{"compound": "Ir", "space_group": "P63/mmc", "system": "(0001) surface, 6.6 Å film", "lab value": "Ir (Fm-3m): work function = 5.67 eV (one particular crystal face)", "method": "r²SCAN+SOC", "workfunction [eV]": 5.7}